We ran the RPA on two polymorphs (on r2SCAN's orbitals) on rock-salt HfN and found that its RPA total-energy difference with respect to the other phase (positive if this one is higher) is 31 meV per atom.

When the (11-3) Pd7Au2O10 surface [P-1, no. 2] is calculated with r²SCAN, the E_surf is 1.14 J m-2.

We ran PBEsol on the (111) ScMgRhSn surface [F-43m, no. 216] (remark: may be polar) and found that its E_surf is 1.13 J m-2.

We ran r2SCAN+rVV10 on Tl4BaS7 [Pmn2_1, no. 31] and found that its volume per atom is 26.9 Å3/atom.

When YRhGe [Pnma, no. 62] is calculated with r²SCAN, the E_f is -1.05 eV per atom.

When LiSr2Al(CN2)4 [Pban, no. 50] is calculated with r2SCANh (remark: without LO-TO splitting), the highest optical phonon frequency at Γ is 2272 cm⁻¹.

When BaMgMn2O6 [P-31m, no. 162] is calculated with r²SCAN, the theoretical density is 4.57 g cm⁻³, the energy relative to competing phases is 42 meV per atom and the E_coh per atom is 5.22 eV per atom.

When CaIn2SnN4 [Pmn2_1, no. 31] is calculated with r²SCAN, the shear elastic modulus is 46 GPa and the E is 123 GPa.

We ran r2SCAN+DMFT at 600 K with no U on the anions, paramagnetic, from the conductivity under 0.5 eV on Ni7O8 [Cmmm] (double counting: following, bands: r2scan, kelvin: 600, wavelength: 633) (remark: as a metal, which may be false) and found that its plasma energy ħω_p from σ1(ω) below 0.5 eV in dynamical mean-field theory is 1.46 eV.

When SrSnTeO6 [P312, no. 149] is calculated with HSE06, the calculated band-gap energy is 4.69 eV.

We ran r2SCAN+U on Cu5(AsO4)3 [C2/c] and found that its E_f is -1.13 eV per atom.

When Mg2Ga2TeSeBr4 [R3m, no. 160] is calculated with r2SCAN+rVV10, the calculated band-gap energy is 1.70 eV.

We ran r²SCAN on MnZn3 [Pnma, no. 62] and found that its theoretical density is 7.38 g cm⁻³, its energy relative to competing phases is 52 meV per atom, its E_coh per atom is 1.96 eV per atom and its total DOS at the Fermi energy is 0.32 per eV per atom.

When TlBa3Cu8Te2Se6 [P4/mmm, no. 123] is calculated with r²SCAN, the E_f is -0.79 eV per atom.

We ran r²SCAN on the (211) TiFeCo2 surface [Fm-3m, no. 225] and found that its E_surf is 2.80 J m-2.

Measurements on BN (P63mc) find a density of 3.49 g/cm³ (w-BN, wurtzite-like). Measurements on BN (phase not stated) find a cohesive energy of 1299 kJ/mol, or 6.732 eV per atom (heats of formation). We ran r2SCAN+rVV10 on wurtzite BN and found that its theoretical density is 3.50 g cm⁻³, its energy relative to competing phases is 42 meV per atom and its E_coh per atom is 6.92 eV per atom.